First-principles data

PBE0 run on monoclinic hafnium oxide [P21/c], complex of Ca on the Hf site and Ba on the Hf site finished: metastable transition level above valence band (-3/-4) = 2.71 eV